According to HSE06 ΔSCF on r²SCAN+rVV10 geometries, an N atom (in a molecule with no bond to the surface; bonded to 2 C and Hf; accepting an H bond from O; one of 4 alike) of intact adsorbed Hf(NEt2)4 on OH-terminated α-cristobalite SiO₂(101) bearing 4.9 single Si–OH groups per square nanometer (at a coverage of 0.61/nm²) (remark: its lab check passed, but had no case like this; at best metastable, as a reacted form is lower) has a binding energy Eb of the nitrogen 1s level with respect to the vacuum level of the surface without adsorbates (calibrated to one measured line) of 402.88 eV.

At the HSE06 ΔSCF on r²SCAN+rVV10 geometries level, an N atom (bonded to 2 H and C, and to Si of the surface; donating an H bond to N) of intact adsorbed BuNH2 on amorphous Si₃N₄ slab terminated by NH₂ (4.3 nm⁻²) and NH (4.3 nm⁻²) (at a coverage of 0.86/nm²) (remark: its lab check passed, but had no case like this; one small patch, and a learned potential made the glass; the surface is metastable, as it has a lower form; a bond of the surface opens) shows a binding energy Eb of the nitrogen 1s level with respect to the vacuum level of the surface without adsorbates (calibrated to one measured line) of 405.53 eV and a N 1s BE shift from the substrate signal of 4.46 eV.